Formula & System & Method & Remark & Result \\
\hline
Y–Mo pair (neutral atoms, isolated) & lowest electronic state found, relative to the separate atoms & scalar-relativistic Hartree-Fock & not checked against measurements & interatomic potential at 2.2 Å 2.368 eV \\
Rh–Ir pair (neutral atoms, isolated) & lowest electronic state found, relative to the separate atoms & scalar-relativistic MP2 & not checked against measurements; lacks spin-orbit coupling, which matters here & interatomic potential at 1.1 Å 147.5 eV; interatomic potential at 1.2 Å 88.52 eV; interatomic potential at 1.3 Å 52.17 eV; interatomic potential at 1.4 Å 29.81 eV; interatomic potential at 2.2 Å -3.293 eV \\
Be–As pair (neutral atoms, isolated) & lowest electronic state found, relative to the separate atoms & scalar-relativistic PBE0 & not checked against measurements & interatomic potential at 0.1 Å 9244.3 eV; interatomic potential at 0.125 Å 6417.0 eV; interatomic potential at 0.15 Å 4645.0 eV; interatomic potential at 0.2 Å 2640.8 eV; interatomic potential at 0.25 Å 1638.4 eV; interatomic potential at 0.3 Å 1094.0 eV \\
Sc–Ag pair (neutral atoms, isolated) & lowest electronic state found, relative to the separate atoms & scalar-relativistic LDA & not checked against measurements & interatomic potential at 1.2 Å 49.76 eV; interatomic potential at 1.3 Å 31.64 eV; interatomic potential at 1.4 Å 19.90 eV; interatomic potential at 1.5 Å 12.28 eV; interatomic potential at 1.6 Å 7.279 eV; interatomic potential at 1.8 Å 1.863 eV \\
Na–Sn pair (neutral atoms, isolated) & lowest electronic state found, relative to the separate atoms & scalar-relativistic Hartree-Fock & not checked against measurements & interatomic potential at 0.6 Å 612.2 eV; interatomic potential at 0.7 Å 376.2 eV; interatomic potential at 0.8 Å 244.2 eV; interatomic potential at 0.9 Å 158.1 eV; interatomic potential at 1 Å 99.74 eV; interatomic potential at 1.1 Å 63.63 eV \\
N–Pt pair (neutral atoms, isolated) & lowest electronic state found, relative to the separate atoms & scalar-relativistic r2SCAN & not checked against measurements; lacks spin-orbit coupling, which matters here & interatomic potential at 0.8 Å 141.1 eV; interatomic potential at 0.9 Å 79.38 eV; interatomic potential at 1 Å 44.00 eV; interatomic potential at 1.1 Å 23.10 eV; interatomic potential at 1.2 Å 10.59 eV; interatomic potential at 1.3 Å 3.202 eV \\
Cd–I pair (neutral atoms, isolated) & lowest electronic state found, relative to the separate atoms & scalar-relativistic PBE0 & not checked against measurements & interatomic potential at 1.4 Å 51.49 eV; interatomic potential at 1.5 Å 34.07 eV; interatomic potential at 1.6 Å 22.47 eV; interatomic potential at 1.8 Å 9.262 eV; interatomic potential at 2 Å 3.070 eV; interatomic potential at 2.2 Å 0.229 eV \\
Co–Rh pair (neutral atoms, isolated) & lowest electronic state found, relative to the separate atoms & scalar-relativistic LDA & not checked against measurements & interatomic potential at 0.7 Å 542.4 eV; interatomic potential at 0.8 Å 306.0 eV; interatomic potential at 0.9 Å 178.8 eV; interatomic potential at 1 Å 105.8 eV; interatomic potential at 1.1 Å 62.11 eV; interatomic potential at 1.2 Å 35.48 eV \\